DFT results

- dimerized Si(100)-(2×1), θ(H) = 1 ML, one H on every dimer atom, reaction Si-H* + AlCl3 → Si-AlCl2* + HCl (ligand exchange on a hydrogen-ended surface), periodic surface cell, 1.18 nm²: ωB97M-V//r²SCAN+rVV10 (remark: not checked against measurements) adsorption energy of the reactant before it reacts (negative values mean binding) -0.77 eV, E_rxn (separated products vs. separated reactants) 0.97 eV, ΔE_rxn from the separated reactants to the adsorbed products, prior to desorption 0.47 eV, energy of desorption of the gaseous product 0.50 eV
- (101) surface of α-cristobalite SiO₂ with 4.9 Q³ silanols per nm², reaction O-SiH(NMe2)2* + NH2 → O-SiH(NMe2)(NMeCH2)* + NH3 (hydrogen abstraction by a radical; following O-H* + SiH(NMe2)3 → O-SiH(NMe2)2* + HNMe2; the grafted Si is bonded to one O of the surface), slab area 1.63 nm² per cell: rev-vdW-DF2//r²SCAN+rVV10 (remark: not checked against measurements; no other adsorption site was searched) ΔE_ads of the pre-reaction complex (negative when bound) -0.27 eV